Simulation summary

* Sr$_2$ZrPbO$_6$ (P2$_1$/c, no. 14): DFT (LDA) calculated band gap 2.18 eV